PBEsol predicts that the (110) surface of monoclinic In₂V₂O₇ (C2/m) (10.3 Å film) has an ionization energy of 5.60 eV.
DD-r2SCANH gives a neutral Ta antisite on the Ge site (site 1 of 2) in tetragonal YGe₂TaO₈ (I4̄) (24-atom cell) a calculated widest gap near the Fermi level of 3.965 eV, a calculated gap between filled and empty levels of 0.000 eV, a net spin moment of the cell of 1 μB and a largest spin moment on one atom of 0.424 μB.
MS0 gives N on the O site in cubic Mg₂HfO₄ (Fd3̄m) (3.12% N) a net spin moment of the cell of 0.998 μB and a largest spin moment on one atom of 0.553 μB.
PBEsol predicts that the (101̄0) surface of hexagonal KCoCl₃ (P6₃/mmc) (17.7 Å film) has a net moment of 0.60 μB/atom.
r2SCAN predicts that cubic Cr₂CoGe (F4̄3m) has a net moment of 1.75 μB/atom.
OFR2 gives tetragonal RhNi₃Al₄ (P4/mmm) a density of states within about 0.4 eV of the Fermi level of 0.419 states/eV per atom.
LDA predicts that the (110) surface of ScAu (Pm-3m) (19.0 Å film) (remark: doubtful: it includes the strain energy of another functional's geometry) has a surface energy of 1.39 J/m2.
HSE12s gives the (112̄0) surface of rhombohedral LaNiCuGa (R3m) (4.2 Å film) (remark: doubtful: it includes the strain energy of another functional's geometry) a surface energy of 1.21 J/m2.
r2SCAN+D3(BJ) gives Cl on the P site in tetragonal Sc₂HfP₂ (P4/mbm) (1 in 16) a density of states within about 0.4 eV of the Fermi level of 0.649 states/eV per atom.
mTASK gives Mo on the Mg site in bridgmanite (MgSiO₃) (1 in 8) a net spin moment of the cell of 1.996 μB and a largest spin moment on one atom of 1.908 μB.
vdW-DF predicts that Ni on the Pd site (4-fold site) in orthorhombic BaPd₂P₂ (Cmme) (1 in 12) has a density of states within about 0.4 eV of the Fermi level of 0.529 states/eV per atom.
PBEsol gives the (100) surface of orthorhombic Cu₂GeS₂Te (Imm2) (3.9 Å film) an electron affinity of 4.46 eV.
HSE06 predicts that monoclinic Al₃B₃P₄As₂ (Cm) has a calculated widest gap near the Fermi level of 1.167 eV and a calculated gap between filled and empty levels of 1.167 eV.
MACE-MPA-0 (machine-learned potential) predicts that Ca substituting for Mg in MgSnSb2 (I-42d) (1 in 10) has a substitution energy of -0.25 eV.
r2SCAN+SOC predicts that a neutral missing Pt atom (site 1 of 4) in tetragonal YPt₉Ga₂ (P4/mmm) (24-atom cell, from the pure elements) (remark: doubtful: it includes the strain energy of another functional's geometry) has a defect formation energy of 1.45 eV.
HSE06 predicts that the (100) surface of tetragonal RbGdTe₄ (P4/nbm) (13.5 Å film) has an electron affinity of 3.45 eV.